DFT results

At the DFT-LDA level, LuNbP2I2 (Pm) (+3% biaxial strain in the (100) plane) shows an electron effective mass of 1.07 m_e.

At the DFT (PBE) level, MoWO5 (I4mm, #107) (under 8 GPa pressure) shows a lattice constant a of 5.246 Å, a lattice constant c of 8.600 Å, a density of 5.049 g/cm³, a mean distance to the nearest neighbour of 1.854 Å and a mean distance from the Mo site to its 5 nearest neighbours of 1.875 Å.

At the DFT (PBEsol) level, BaTiO3 (Amm2) shows a formation energy of -3.22 eV/atom. Experiment gives BaTiO3 (P4mm) a formation enthalpy of -1659.8 kJ/mol (298 K).

According to PBE+D3(BJ), Ga2TeSe (P-6m2) (-1.6% uniaxial strain along [11-20]) has a hole mass (harmonic mean over directions) of 0.117 m_e, an energy relative to the unstrained cell of 1.796 meV/atom and a uniaxial stress, positive in tension of -1.250 GPa.